Simulation summary

Crystal; Symmetry; Case; Method; Remark; Result
wurtzite gallium(III) nitride; P63mc; complex of an O atom occupying a N lattice site and a Mg atom occupying a Ga lattice site, most favourable atomic arrangement for each defect charge; HSE06; not checked against measurements; "change in formation energy at a hydrostatic volume change of -1.5% (charge 0) 44 meV; change in formation energy at a hydrostatic volume change of +1.5% (charge 0) -45 meV; change in formation energy at -2% biaxial strain in the (001) plane (charge 0) 102 meV; change in formation energy at +2% biaxial strain in the (001) plane (charge 0) -134 meV; change in formation energy at -1% strain under uniaxial stress along [100] in the most favourable orientation (charge 0) 17 meV; change in formation energy at +1% strain under uniaxial stress along [100] in the most favourable orientation (charge 0) -23 meV"
α-aluminium oxide; -; complex of Cu in an interstitial position and a N atom occupying an O lattice site, most favourable atomic arrangement for each defect charge; HSE06; not checked against measurements; "change in formation energy at a hydrostatic volume change of -1.5% (charge 0) 306 meV; change in formation energy at a hydrostatic volume change of +1.5% (charge 0) -297 meV; change in formation energy at -2% biaxial strain in the (001) plane (charge 0) 443 meV; change in formation energy at +2% biaxial strain in the (001) plane (charge 0) -415 meV; change in formation energy at -1% strain under uniaxial stress along [100] in the most favourable orientation (charge 0) 69 meV; change in formation energy at +1% strain under uniaxial stress along [100] in the most favourable orientation (charge 0) -89 meV"
diamond cubic silicon; -; Te at a substitutional site, most favourable atomic arrangement for each defect charge; HSE06; -; "change in formation energy at a hydrostatic volume change of -1.5% (charge +1, Fermi level at the valence band top) 114 meV; change in formation energy at a hydrostatic volume change of +1.5% (charge +1, Fermi level at the valence band top) -112 meV; change in formation energy at -2% biaxial strain in the (001) plane (charge +1, Fermi level at the valence band top) 254 meV; change in formation energy at +2% biaxial strain in the (001) plane (charge +1, Fermi level at the valence band top) -56 meV; change in formation energy at -1% strain under uniaxial stress along [110] (charge +1, Fermi level at the valence band top) 110 meV; change in formation energy at +1% strain under uniaxial stress along [110] (charge +1, Fermi level at the valence band top) -17 meV"
m-hafnium dioxide; -; complex of H in an interstitial position and a F atom occupying an O lattice site, most favourable atomic arrangement for each defect charge; HSE06; not checked against measurements; "change in formation energy at a hydrostatic volume change of -1.5% (charge 0) 28 meV; change in formation energy at a hydrostatic volume change of +1.5% (charge 0) -27 meV; change in formation energy at +2% biaxial strain in the (001) plane (charge 0) -113 meV; change in formation energy at -1% strain under uniaxial stress along [100] (charge 0) 26 meV; change in formation energy at +1% strain under uniaxial stress along [100] (charge 0) -28 meV"
calcium fluoride; Fm-3m; Na atom occupying a Ca lattice site, most favourable atomic arrangement for each defect charge; HSE06; not checked against measurements; "change in formation energy at a hydrostatic volume change of -1.5% (charge -1, Fermi level at the valence band top) 34 meV; change in formation energy at a hydrostatic volume change of +1.5% (charge -1, Fermi level at the valence band top) -37 meV; change in formation energy at -2% biaxial strain in the (001) plane in the most favourable orientation (charge -1, Fermi level at the valence band top) -7 meV; change in formation energy at +2% biaxial strain in the (001) plane in the most favourable orientation (charge -1, Fermi level at the valence band top) -197 meV; change in formation energy at -1% strain under uniaxial stress along [110] in the most favourable orientation (charge -1, Fermi level at the valence band top) 1 meV; change in formation energy at +1% strain under uniaxial stress along [110] in the most favourable orientation (charge -1, Fermi level at the valence band top) -24 meV"
fcc elemental silver; -; Ta at a substitutional site; PBEsol; this method missed its lab check; "change in formation energy at a hydrostatic volume change of -1.5% 13 meV; change in formation energy at a hydrostatic volume change of +1.5% -9 meV; change in formation energy at -2% biaxial strain in the (111) plane 22 meV; change in formation energy at +2% biaxial strain in the (111) plane 2 meV; change in formation energy at -1% strain under uniaxial stress along [100] 0 meV; change in formation energy at +1% strain under uniaxial stress along [100] -3 meV"
4H-SiC; P63mc; F on C's site next to interstitial O, in its lowest form at each charge; HSE06; not checked against measurements; "change in formation energy at a hydrostatic volume change of -1.5% (charge +1, Fermi level at the valence band top) 210 meV; change in formation energy at a hydrostatic volume change of +1.5% (charge +1, Fermi level at the valence band top) -204 meV; change in formation energy at -2% biaxial strain in the (001) plane (charge +1, Fermi level at the valence band top) 484 meV; change in formation energy at +2% biaxial strain in the (001) plane (charge +1, Fermi level at the valence band top) -401 meV; change in formation energy at -1% strain under uniaxial stress along [100] in the most favourable orientation (charge +1, Fermi level at the valence band top) 61 meV; change in formation energy at +1% strain under uniaxial stress along [100] in the most favourable orientation (charge +1, Fermi level at the valence band top) -110 meV"
rock-salt TaC; Fm-3m; Zr on Ta's site; PBEsol; not checked against measurements; "change in formation energy at a hydrostatic volume change of -1.5% 94 meV; change in formation energy at a hydrostatic volume change of +1.5% -93 meV; change in formation energy at -2% biaxial strain in the (001) plane 211 meV; change in formation energy at +2% biaxial strain in the (001) plane -204 meV; change in formation energy at -1% strain under uniaxial stress along [100] 45 meV; change in formation energy at +1% strain under uniaxial stress along [100] -46 meV"
diamond (carbon); -; Cl at a substitutional site, most favourable atomic arrangement for each defect charge; HSE06; -; "change in formation energy at a hydrostatic volume change of -1.5% (charge -1, Fermi level at the valence band top) 538 meV; change in formation energy at a hydrostatic volume change of +1.5% (charge -1, Fermi level at the valence band top) -531 meV; change in formation energy at -2% biaxial strain in the (001) plane in the most favourable orientation (charge -1, Fermi level at the valence band top) 928 meV; change in formation energy at +2% biaxial strain in the (001) plane in the most favourable orientation (charge -1, Fermi level at the valence band top) -1807 meV; change in formation energy at -1% strain under uniaxial stress along [110] in the most favourable orientation (charge -1, Fermi level at the valence band top) 117 meV; change in formation energy at +1% strain under uniaxial stress along [110] in the most favourable orientation (charge -1, Fermi level at the valence band top) -650 meV"
β-gallia; -; complex of a Si atom occupying a Ga lattice site and a C atom occupying an O lattice site, most favourable atomic arrangement for each defect charge; HSE06; "the pair may not be bound; not checked against measurements"; "change in formation energy at a hydrostatic volume change of -1.5% (charge +1, Fermi level at the valence band top) 3 meV; change in formation energy at a hydrostatic volume change of +1.5% (charge +1, Fermi level at the valence band top) -5 meV; change in formation energy at -2% biaxial strain in the (001) plane (charge +1, Fermi level at the valence band top) 374 meV; change in formation energy at +2% biaxial strain in the (001) plane (charge +1, Fermi level at the valence band top) -250 meV; change in formation energy at -1% strain under uniaxial stress along [100] (charge +1, Fermi level at the valence band top) 87 meV; change in formation energy at +1% strain under uniaxial stress along [100] (charge +1, Fermi level at the valence band top) -81 meV"
zinc-blende SiGe; F-43m; Cu atom occupying a Si lattice site, atomically ordered alloy, global-minimum geometry for each charge state q; HSE06; not checked against measurements; "change in formation energy at a hydrostatic volume change of -1.5% (charge -2, Fermi level at the valence band top) -3 meV; change in formation energy at a hydrostatic volume change of +1.5% (charge -2, Fermi level at the valence band top) -1 meV; change in formation energy at -2% biaxial strain in the (001) plane in the most favourable orientation (charge -2, Fermi level at the valence band top) -299 meV; change in formation energy at +2% biaxial strain in the (001) plane in the most favourable orientation (charge -2, Fermi level at the valence band top) -499 meV; change in formation energy at +1% strain under uniaxial stress along [110] in the most favourable orientation (charge -2, Fermi level at the valence band top) -119 meV"
low quartz (silicon dioxide); -; complex of a vacant O site and a C atom occupying a Si lattice site, most favourable atomic arrangement for each defect charge; HSE06; "the supercell may bias an open shell's anisotropy; depends on the cell's size; not checked against measurements"; "change in formation energy at a hydrostatic volume change of -1.5% (charge -1, Fermi level at the valence band top) -98 meV; change in formation energy at a hydrostatic volume change of +1.5% (charge -1, Fermi level at the valence band top) 116 meV; change in formation energy at -2% biaxial strain in the (001) plane (charge -1, Fermi level at the valence band top) -44 meV; change in formation energy at +2% biaxial strain in the (001) plane (charge -1, Fermi level at the valence band top) 212 meV; change in formation energy at -1% strain under uniaxial stress along [100] in the most favourable orientation (charge -1, Fermi level at the valence band top) -63 meV; change in formation energy at +1% strain under uniaxial stress along [100] in the most favourable orientation (charge -1, Fermi level at the valence band top) -88 meV"